Calculated properties

Crystal	Case	Theory	Remark	Result
Ag_3 on clean Ti-terminated TiN(111)	lowest total energy among the structures sampled, no cluster-surface reaction	RPBE	the same calculation in r2SCAN+rVV10 missed its lab check; the slab's magnetism may be an artefact	energy per atom above the bulk-metal reference -0.51 eV; average binding energy per atom of the supported cluster, free-atom reference (positive = bound) 2.52 eV
Co_2 cluster on NH2/H-terminated Si(100)-(2×1) (one NH2 and one H per dimer, all NH2 on the same side of the dimer row)	most stable structure found, including reactions with the surface	rev-vdW-DF2	the same calculation in r2SCAN+rVV10 missed its lab check; an atom lies within the surface; it reacts with the surface, and a lower structure may well be missing	energy per atom above the bulk-metal reference 1.17 eV; average binding energy per atom of the supported cluster, free-atom reference (positive = bound) 4.00 eV
a 4-atom Co cluster on bare ZrN(100)	lowest form found, unreacted with the surface	r2SCAN+rVV10	this method missed its lab check; the reference is hcp Co, though this method puts fcc lower	energy per atom above the bulk-metal reference 1.29 eV
Ir_2 cluster on α-cristobalite SiO2(101) (4.9 Si-H/nm²)	most stable structure found, including reactions with the surface	PBEsol	the same calculation in r2SCAN+rVV10 missed its lab check; it reacts with the surface, and a lower structure may well be missing	energy per atom above the bulk-metal reference 2.90 eV; average binding energy per atom of the supported cluster, free-atom reference (positive = bound) 5.47 eV
a 2-atom Cu cluster on bare InP(110)	lowest form found, unreacted with the surface	rev-vdW-DF2	the same calculation in r2SCAN+rVV10 missed its lab check; rests on an intact structure that is metastable against reacting with the surface	energy per atom above the bulk-metal reference 0.77 eV; average binding energy per atom of the supported cluster, free-atom reference (positive = bound) 2.82 eV
Pd_2 cluster on the clean Ta-terminated θ-TaN(0001) surface	lowest total energy among the structures sampled, no cluster-surface reaction	r2SCAN+rVV10	this method missed its lab check; the program warned about an electronic state; the slab's magnetism may be an artefact; this method wrongly makes the bulk metal magnetic	energy per atom above the bulk-metal reference -0.94 eV
3-atom Ni cluster on the bare m-HfO2(-111) surface	lowest total energy among the structures sampled, no cluster-surface reaction	r2SCAN+rVV10	this method missed its lab check	energy per atom above the bulk-metal reference 1.78 eV; average binding energy per atom of the supported cluster, free-atom reference (positive = bound) 3.06 eV
2-atom Ir cluster on a free-standing MoS2 monolayer with 1/16 of the top-layer S atoms removed	lowest total energy among the structures sampled, no cluster-surface reaction	PBEsol	the same calculation in r2SCAN+rVV10 missed its lab check	energy per atom above the bulk-metal reference 2.40 eV; average binding energy per atom of the supported cluster, free-atom reference (positive = bound) 5.97 eV
palladium cluster containing 6 atoms, supported on cobalt(0001)	lowest total energy among the structures sampled, no cluster-surface reaction	RPBE	the same calculation in r2SCAN+rVV10 missed its lab check; a larger cell may hold a lower, longer shape; this method wrongly makes the bulk metal magnetic	energy per atom above the bulk-metal reference -0.03 eV
2-atom palladium nucleus on the clean AlN(10-10) surface	lowest total energy among the structures sampled, no cluster-surface reaction	r2SCAN+rVV10	this method missed its lab check; this method wrongly makes the bulk metal magnetic	energy per atom above the bulk-metal reference 1.20 eV
a 6-atom Mo cluster on bare RuO2(110)	lowest form found, unreacted with the surface	PBEsol	the same calculation in r2SCAN+rVV10 missed its lab check; a larger cell may hold a lower, longer shape; rests on an intact structure that is metastable against reacting with the surface; the slab's magnetism may be an artefact; the flat form may be barely stable, or a saddle; the flat form isn't level	energy per atom above the bulk-metal reference 0.91 eV; average binding energy per atom of the supported cluster, free-atom reference (positive = bound) 6.21 eV; fragmentation energy into adsorbed clusters of 3 and 3 atoms -0.82 eV
palladium cluster containing 4 atoms, supported on molybdenum(110)	lowest total energy among the structures sampled, no cluster-surface reaction	r2SCAN+rVV10	this method missed its lab check; this method wrongly makes the bulk metal magnetic	energy per atom above the bulk-metal reference -0.49 eV
6-atom cobalt nucleus on the clean MgO(100) surface	lowest total energy among the structures sampled, no cluster-surface reaction	r2SCAN+rVV10	this method missed its lab check; the reference is hcp Co, though this method puts fcc lower	energy per atom above the bulk-metal reference 1.97 eV
4-atom Au cluster on the clean buckled-dimer Ge(100)-p(2×2) surface	lowest total energy among the structures sampled, no cluster-surface reaction	PBEsol	the same calculation in r2SCAN+rVV10 missed its lab check; rests on an intact structure that is metastable against reacting with the surface; the flat form isn't level	energy per atom above the bulk-metal reference 0.41 eV; average binding energy per atom of the supported cluster, free-atom reference (positive = bound) 3.33 eV; fragmentation energy into adsorbed clusters of 2 and 2 atoms 1.01 eV
2-atom Ru cluster on hydroxylated α-Al2O3(0001), with 15.3 bridging OH per nm²	lowest total energy among the structures sampled, no cluster-surface reaction	r2SCAN+rVV10	this method missed its lab check	energy per atom above the bulk-metal reference 4.37 eV; average binding energy per atom of the supported cluster, free-atom reference (positive = bound) 2.31 eV
W_5 on single-layer WSe2	lowest total energy among the structures sampled, no cluster-surface reaction	rev-vdW-DF2	the same calculation in r2SCAN+rVV10 missed its lab check	energy per atom above the bulk-metal reference 3.55 eV; average binding energy per atom of the supported cluster, free-atom reference (positive = bound) 5.18 eV